boron nitride in F-43m, cubic, vacancy on the N sublattice paired with a Mg-for-B substitution, charge +1, spin 1/2, about C3v symmetry, nucleus: B with 4 N at 1.54 to 1.61 Å, 2.36 Å from the atom with the most spin, mean of 3 alike / r2SCAN on HSE06 geometries (remark: in a test radical the isotropic part was over 25% off the all-electron value) / isotropic ¹¹B hyperfine coupling a: 3.91 MHz / axial ¹¹B hyperfine coupling b (A∥ = a + 2b): 0.88 MHz
beta-Si3N4 in P63/m, B on Si's site next to Ge on Si's site, charge 0, spin 1/2, about Cs symmetry, nucleus: B with 4 N at 1.58 to 1.69 Å, part of the defect, 1.69 Å from the atom with the most spin / DD-PBE0 on HSE06 geometries / isotropic ¹¹B hyperfine coupling a: -14.8 MHz / axial ¹¹B hyperfine coupling b (A∥ = a + 2b): 1.82 MHz / quadrupole coupling eQVzz/h of ¹¹B: 1.05 MHz / net spin on the atom (in its Voronoi cell): -0.012 electrons
w-aluminum nitride, C-for-N substitution paired with a B-for-Al substitution, charge +2, spin 1/2, about Cs symmetry, nucleus: B with 2 N at 1.50 to 1.51 Å and 1 C at 1.54 Å, part of the defect, 1.54 Å from the atom with the most spin / PBEsol on HSE06 geometries / isotropic ¹¹B hyperfine coupling a: -18.2 MHz / axial ¹¹B hyperfine coupling b (A∥ = a + 2b): 1.78 MHz / quadrupole coupling eQVzz/h of ¹¹B: 4.18 MHz / net spin on the atom (in its Voronoi cell): -0.001 electrons
sinoite (disilicon dinitride oxide), B-for-Si substitution paired with a B-for-Si substitution, charge -1, spin 1/2, about C1 symmetry, nucleus: B with 1 O at 1.46 Å and 3 N at 1.55 to 1.68 Å, part of the defect, 1.68 Å from the atom with the most spin / PBEsol on HSE06 geometries / isotropic ¹¹B hyperfine coupling a: -11.8 MHz / axial ¹¹B hyperfine coupling b (A∥ = a + 2b): 1.64 MHz / quadrupole coupling eQVzz/h of ¹¹B: 0.58 MHz / net spin on the atom (in its Voronoi cell): -0.009 electrons
α-quartz silica, Zr-for-Si substitution paired with a B-for-Si substitution, charge 0, spin 1/2, about C1 symmetry, nucleus: B with 4 O at 1.40 to 1.49 Å, part of the defect, 1.48 Å from the atom with the most spin / DD-PBE0 on HSE06 geometries / isotropic ¹¹B hyperfine coupling a: -25.5 MHz / axial ¹¹B hyperfine coupling b (A∥ = a + 2b): -2.79 MHz / quadrupole coupling eQVzz/h of ¹¹B: 1.08 MHz / net spin on the atom (in its Voronoi cell): -0.019 electrons